First-principles data

RuAl (Pm-3m), Nb migration by the vacancy mechanism, starting from Nb on Ru's site and a vacancy of Ru, whose lowest pair has Nb moved to Al's site, rich limits set by the pure elements or spontaneous vacancies, ignoring other compounds by optB86b-vdW on r2SCAN geometries (remark: the same calculation in r2SCAN missed its lab check; an upper bound; diffusion in real samples may be far faster) => E_a for diffusion, equilibrium c_v, Ru-rich 3.83 eV, E_a for diffusion, equilibrium c_v, Al-rich 2.58 eV